[DFT-PBE] AuInO in Cmme, -2.25% biaxial strain in the (001) plane: density of states within about 0.2 eV of the Fermi energy = 0.080 states/eV per atom, E_strain = 2.592 meV/atom, mean in-plane stress σ_∥ (positive = tensile) = -0.804 GPa
[rev-vdW-DF2] FeInNP in Pmm2, -3% biaxial strain in the (001) plane (remark: doubtful): density of states within about 0.2 eV of the Fermi energy = 0.532 states/eV per atom
[DFT-PBEsol] ordered Ba0.5Ca0.5RuO3 in I-42m: density of states within about 0.2 eV of the Fermi energy = 0.579 states/eV per atom, spin polarization near the Fermi level = -12.56 %, max. atomic spin moment m_s = 1.101 μ_B
[DFT-PBE] Ta3Mo3ZnGe in R3: density of states within about 0.2 eV of the Fermi energy = 0.793 states/eV per atom
[DFT-PBEsol] MgGd2Ge2 in P4/mbm, +1% biaxial strain in the (100) plane: density of states within about 0.2 eV of the Fermi energy = 0.346 states/eV per atom, spin polarization near the Fermi level = -5.63 %, max. atomic spin moment m_s = 6.822 μ_B, E_strain = 1.844 meV/atom, mean in-plane stress σ_∥ (positive = tensile) = 1.401 GPa
[DFT (LDA)] TaScH2 in Pmmm: density of states within about 0.2 eV of the Fermi energy = 0.412 states/eV per atom
[DFT-r2SCAN] Sn2Cu3Ag3 in Pm: density of states within about 0.2 eV of the Fermi energy = 0.222 states/eV per atom
[vdW-DF-C09] SbBN2 in P-6m2: density of states within about 0.2 eV of the Fermi energy = 0.412 states/eV per atom